Simulation summary

Compound	Theory	Remark	ETS − EIS, with the reactants adsorbed separately as the initial state [eV]
*CH3NCCH2 + *O → *CH2CNCH2 + *OH on Cu(111)	rev-vdW-DF2	this method missed its lab check	0.65